DFT results

* orthorhombic MgTiAg₄ [Cmmm], -1.5% uniaxial strain along [100]: HSE12 calculated energy gap 0.00 eV